Simulation summary

Crystal  Symmetry  Method  Remark  Result
RbLiGa2S4  I-4  PBEsol  -  Hill shear modulus 13.39 GPa; modulus of elasticity (Hill average) 35.31 GPa; single-crystal elastic constant C11 66.34 GPa; single-crystal elastic constant C12 26.80 GPa; single-crystal elastic constant C13 25.05 GPa
Ca2PtO4  Pbam  MACE-MPA-0 (machine-learned potential)  -  Hill shear modulus 50.67 GPa; modulus of elasticity (Hill average) 131.8 GPa; Poisson's ratio (Voigt–Reuss–Hill average) 0.301; longitudinal wave speed c_L in a polycrystal 5.332 km/s; S-wave velocity of the polycrystalline material 2.846 km/s; elastic-constant Debye temperature T_D 404.0 K
MgZrAg  P4/nmm  EAM (force field)  doubtful: it relaxed to a cell whose proportions differ from the given one's by over 8%  Hill shear modulus 18.49 GPa; modulus of elasticity (Hill average) 50.89 GPa; single-crystal elastic constant C11 73.20 GPa; single-crystal elastic constant C12 69.63 GPa; single-crystal elastic constant C13 65.96 GPa; single-crystal elastic constant C33 69.64 GPa
ScZrV2Sb2  I4mm  PET-OMAD-S (machine-learned potential)  -  Hill shear modulus 44.74 GPa; modulus of elasticity (Hill average) 119.4 GPa; single-crystal elastic constant C11 142.5 GPa; single-crystal elastic constant C12 114.4 GPa; single-crystal elastic constant C13 96.40 GPa; single-crystal elastic constant C33 183.3 GPa